Computed values

HSE06 hybrid DFT predicts that a complex of S at the N position and Zr at the Al position (SN–ZrAl) in wurtzite aluminum nitride (charge -1, spin 1/2, about C1 symmetry, nucleus: N with 3 Al at 1.81 to 1.86 Å and 1 Zr at 2.13 Å, 2.13 Å from the atom with the most spin) (remark: the ground state is unsure) has a principal ¹⁴N hyperfine value (smallest in size) of -2.18 MHz, a principal ¹⁴N hyperfine value (middle in size) of -2.71 MHz, a principal ¹⁴N hyperfine value (largest in size) of 3.86 MHz and a core-polarization part of the isotropic ¹⁴N hyperfine coupling of -1.27 MHz.